Compound, Space group, Case, Theory, Remark, Result
"Mo (110), bare", -, "reaction MoCl5 → MoCl5* (between the inhibitors) at a full inhibitor layer of 1-octanethiol (bound by OctSH → C8H17S* + ½ H2; 5.9 per nm²), less one molecule per cell,, A = 1.54 nm², P = 10 Pa", transition-state theory on rev-vdW-DF2//r²SCAN+rVV10, "not checked against measurements; each molecule is taken to wait as the bound ion; from a constrained structure, not a true saddle; its electronic state is in doubt; the inhibitors move aside, over an unknown barrier; the reference layer relaxed to a lower form; the top may be a constrained point on the way into the layer; with estimated vibrations", log10(k_rev/s⁻¹) at 400 °C -17.1
α-cristobalite SiO2(101) with 4.9 single silanols per nm², -, "C atom (in C2H2; bonded to H and C, and to O of the surface) of reacted C2H2 (turned into C2H3O (with OH from the slab, on Si)), coverage 0.61 per nm²", HSE06 ΔSCF on r²SCAN+rVV10 geometries, "its lab check passed, but had no case like this; other products may be lower", "C 1s core-level binding energy (CLBE, from the surface's pre-adsorption vacuum level, aligned to one measured peak) 292.28 eV"
cyclo[C(C(CH3)2)CHCHC(CH3)CHCH] adsorbed on Ru(0001), -, -, rev-vdW-DF2, -, minimum adsorbate–surface C–Ru distance 2.14 Å; longest C–C bond in the adsorbed species 1.52 Å
otherwise clean Si(001)-2×1 under −1.5% in-plane strain, -, "reaction SiH2Cl* → SiH2* + Cl* (decomposition of an adsorbed fragment; the group's Cl moves to a surface Si atom that is three or more bonds from its site, and its Si atom bonds to a surface Si atom that is two bonds from its site) at the two atoms of one dimer (Si-SiH2Cl and Si-Cl), slab model with a 2.29 nm² lateral cell", r²SCAN+rVV10, -, "transition-state interatomic distance of the Cl–Si bond made in the reaction 2.31 Å; d(Si–Si) at the TS (bond formed) 3.05 Å; TS bond length of the Si–Cl bond that is cleaved 2.45 Å; νi(TS), lower bound 158 cm-1"
intermetallic Li2PdAl, "F-43m, no. 216", geometry optimized at the r²SCAN level, HSE06 + Boltzmann transport with a constant mean free path, the same calculation in r2SCAN missed its lab check; the mean Hall coefficient's sign depends on the scattering that is assumed, low-field ordinary Hall constant at 295 K (positive if hole-like) -0.042 ×10⁻¹⁰ m³/C
gaseous Al(OEt)2, -, name: diethoxoaluminium, r²SCAN-D4//ωB97X-D3(BJ), not checked against measurements, "vertical IP 7.98 eV; ionization energy (adiabatic, cation rearranged) 6.70 eV; vertical electron affinity 0.92 eV; adiabatic EA 1.37 eV; E(neutral) − E(anion) at the anion's equilibrium geometry 1.75 eV"
indium gallium zinc oxide (InGaZnO4), "P2/m, no. 10", "defect pair of a lithium-on-zinc substitution and a nitrogen-on-oxygen substitution, Ga and Zn ordered in rows, charge +3, spin 1/2, on the O site with 2 Ga and 2 Zn at a mean 1.99 Å, about C1 symmetry, nucleus: Ga with 5 O at 1.86 to 2.12 Å, 3.25 Å from the atom with the most spin", HSE06, the isotropic part lacks core polarization, ⁶⁹Ga A-tensor eigenvalue of least magnitude 23.9 MHz; intermediate-magnitude principal value of the ⁶⁹Ga hyperfine tensor 24.0 MHz; principal value of A(⁶⁹Ga) with the greatest magnitude 32.7 MHz
RuO4 adsorbed on a freestanding MoS2 monolayer with one S vacancy per 16 top-layer S sites, -, "coverage 0.72 per nm², reacted: split into RuO3 (unbound) and O (on Mo), 1 Ru-O bond opened", ωB97M-V//r²SCAN+rVV10, not checked against measurements; other products may be lower, "energy of reactive adsorption from the gas phase, negative for exothermic adsorption -4.07 eV"
acetone adsorbed on bare RuAl(110), -, molecularly adsorbed at 1.00 per nm², r²SCAN+rVV10, -, E_def(surface) 0.15 eV; adsorbate strain energy (distortion/interaction analysis) 1.93 eV; ΔE_int of the deformed adsorbate and slab -3.56 eV; nonlocal dispersion contribution to the adsorption energy -0.42 eV
the gas-phase dissociative ionization e⁻ + TiCp2Me → TiCp2 + CH3⁺ + 2 e⁻, -, -, PBE0-D3(BJ)//ωB97X-D3(BJ), not checked against measurements, reaction threshold energy from thermochemistry at 0 K 12.05 eV
HfO2 in the tetragonal P42/nmc phase with 12.5% silicon substitution on the cation sublattice, -, "zero stress, one Hf28Si4O64 special quasirandom structure (SQS)", r²SCAN+rVV10, "the tetragonal cell is distorted, and is tetragonal only on average", Bader charge of Si (average) 3.31 e; Bader charge of Hf (average) 2.73 e; Bader charge of O (average) -1.40 e
electron-impact ion-pair formation from gas-phase HO2 giving OH⁺ and O⁻, -, parent molecule: hydroperoxyl radical, r²SCAN-D4//ωB97X-D3(BJ), not checked against measurements, reaction threshold energy from thermochemistry at 0 K 14.45 eV